DFT results

formula, case, method, remark, quadrupole coupling C_Q of ¹⁷O [MHz], field-gradient asymmetry η
amorphous InGaZnO4 with a low mass density of 5.53 g cm⁻³, "O atom (bonded to 3 Ga and 1 Zn; 3.90 Å from the defect) at interstitial H (charge +1; as a hydroxyl; nearest metals Zn at 2.3 Å, Zn at 2.4 Å, In at 2.5 Å, Ga at 2.7 Å and Ga at 3.4 Å)", DFT (r2SCAN), such values missed their lab check; a learned potential made the glass, 2.74, 0.40